ordered CdSe$_{0.5}$S$_{0.5}$ (P-4m2), +1.5% biaxial strain in the (001) plane by SevenNet-0 (machine-learned potential) (remark: without LO-TO splitting) → highest optical phonon frequency at Γ 224 cm^-1
VCr2Ta3C6 (P3) by DFT (PBEsol) → electronic density of states near the Fermi level (within about 0.4 eV) 0.482 states/eV per atom